DFT results

Mg2Ga3AlO8 (C2/m, monoclinic), neutral O vacancy defect (next to 1 Al, 2 Ga and 1 Mg), 28 atoms per supercell, pure elements as reference by DFT-PBEsol => defect formation energy 5.1 eV
FeGeOSe (Pca21, orthorhombic) by r²SCAN+rVV10 (remark: not the ground state) => net moment 1.0 μB per atom
barium thioaluminate (Cccm, orthorhombic) by OFR2 => mean electron mass 0.69 electron masses
AsSe2 (C2/m, monoclinic), atomically thin sheet, 2 ML by r²SCAN+D3(BJ) => hole mass (harmonic mean over directions) 0.282 m_e